[r2SCAN] SrWF6 [Fm-3m], started as Fm-3m (remark: doubtful: the average over energy may be far from the value at the Fermi level itself, and can even change the other way): density of states within about 0.2 eV of the Fermi energy = 1.947 states/eV per atom
[optB88-vdW] FeCoPI, 2D form, +3% equibiaxial in-plane strain: density of states within about 0.2 eV of the Fermi energy = 0.855 states/eV per atom
[optB86b-vdW] Pt2Mo-type VNi2 [Immm, no. 71], +2.4% (001) biaxial strain: density of states within about 0.2 eV of the Fermi energy = 0.933 states/eV per atom, average vF = 3.307 10⁵ m/s
[r2SCAN] Hg2TeS [P4/mmm, no. 123]: density of states within about 0.2 eV of the Fermi energy = 0.449 states/eV per atom, average vF = 6.499 10⁵ m/s